First-principles data

According to AM05, Pd5AuBi4 (Immm, no. 71) (pressure: 8 GPa) has a density of states N(E) averaged over approximately EF ± 0.2 eV of 0.429 states/eV per atom.
According to WC, Co5Fe3 (Cmmm, no. 65) has a density of states N(E) averaged over approximately EF ± 0.2 eV of 0.982 states/eV per atom, a spin polarization around the Fermi energy of -67.66 % and a highest spin magnetic moment among all atomic sites of 2.672 Bohr magnetons.
According to DFT-HSE06, FeNiSb (P-62m) (remark: not the ground state) has a density of states N(E) averaged over approximately EF ± 0.2 eV of 0.205 states/eV per atom, a spin polarization around the Fermi energy of 47.88 % and a highest spin magnetic moment among all atomic sites of 3.150 Bohr magnetons.
According to vdW-DF2, Ti3VCN (Amm2, no. 38) has a density of states N(E) averaged over approximately EF ± 0.2 eV of 0.510 states/eV per atom.
According to DFT-r2SCAN, trigonal BaSi2 (P-3m1, no. 164) (uniaxial strain ε = +1.6% along [11-20]) has a density of states N(E) averaged over approximately EF ± 0.2 eV of 0.288 states/eV per atom, an average band velocity magnitude at EF of 5.717 10⁵ m/s, a total energy per atom referenced to zero strain of 1.616 meV atom⁻¹ and a uniaxial stress (tension positive) of 1.388 GPa.
At the revTPSS level, Mn2C (P63/mmc, no. 194) (with the lattice vectors of Mn2N) shows a density of states N(E) averaged over approximately EF ± 0.2 eV of 0.493 states/eV per atom.
According to DFT-PBEsol, β-Pu2O3 (uniaxial strain ε = +3.6% along [11-20]) (remark: doubtful) has a density of states N(E) averaged over approximately EF ± 0.2 eV of 1.912 states/eV per atom and a spin polarization around the Fermi energy of 100 %.
According to DFT-HSE06, AuAg (I41/amd, no. 141) (initially I41/amd) has a density of states N(E) averaged over approximately EF ± 0.2 eV of 0.233 states/eV per atom and an average band velocity magnitude at EF of 14.23 10⁵ m/s.
According to DFT-PBEsol, RuCo2NiAl4 (P4/mmm) has a density of states N(E) averaged over approximately EF ± 0.2 eV of 0.471 states/eV per atom, a modulus of rigidity (Hill average) of 110.2 GPa, an E_Hill of 277.6 GPa, a c11 of 304.2 GPa, a c12 of 132.8 GPa and a c13 of 140.4 GPa.
At the rMGGAC level, rutile VO2 (P42/mnm) (+1.5% uniaxial strain along [110]) (remark: doubtful: the run may have ended in a false, metastable or unconverged electronic or spin state) shows a density of states N(E) averaged over approximately EF ± 0.2 eV of 0.537 states/eV per atom.
At the DFT (LDA) level, Y3Rh2Au (P4/mmm, no. 123) (remark: doubtful) shows a density of states N(E) averaged over approximately EF ± 0.2 eV of 0.557 states/eV per atom.
According to vdW-DF-cx, Ti2SiGe (Pmmm, no. 47) (under +4.5% shear between [001] and [100]) has a density of states N(E) averaged over approximately EF ± 0.2 eV of 0.601 states/eV per atom, an average band velocity magnitude at EF of 3.575 10⁵ m/s, a total energy per atom referenced to zero strain of 5.819 meV atom⁻¹ and a tangential stress of 2.703 GPa.
At the DFT-r2SCAN level, CaMgNiGa2 (P4/mmm, no. 123) (pressure: 6 GPa) shows a density of states N(E) averaged over approximately EF ± 0.2 eV of 0.428 states/eV per atom.
At the DFT-r2SCAN level, NbPd2Au (R-3m, no. 166) shows a density of states N(E) averaged over approximately EF ± 0.2 eV of 0.699 states/eV per atom, an average band velocity magnitude at EF of 5.507 10⁵ m/s, a modulus of rigidity (Hill average) of 42.78 GPa, an E_Hill of 118.4 GPa, a c11 of 232.6 GPa and a c12 of 158.9 GPa.
At the DFT-r2SCAN level, CrPd2Zn6 (C2/m, no. 12) (with the lattice vectors of CrPd2Au6) shows a density of states N(E) averaged over approximately EF ± 0.2 eV of 0.347 states/eV per atom, a spin polarization around the Fermi energy of 6.68 % and a highest spin magnetic moment among all atomic sites of 3.870 Bohr magnetons.
According to DFT-r2SCAN, V2CO (P63/mmc) has a density of states N(E) averaged over approximately EF ± 0.2 eV of 0.557 states/eV per atom, a modulus of rigidity (Hill average) of 113.0 GPa, an E_Hill of 297.6 GPa, a c11 of 430.3 GPa, a c12 of 195.8 GPa and a c13 of 179.4 GPa.